{"formula": "wurtzite GaN", "sg": "P63mc", "case": "Au on Ga's site, charge 0, spin 1, about Cs symmetry, nucleus: Ga with 4 N at 1.94 to 1.95 Å, 3.23 Å from the atom with the most spin", "xc": "hybrid DFT (HSE06)", "remark": "the ground state is unsure; the isotropic part lacks core polarization", "A_iso(⁶⁹Ga) [MHz]": -24.9, "dipolar hyperfine coupling T(⁶⁹Ga) (A∥ = A_iso + 2T) [MHz]": 1.07}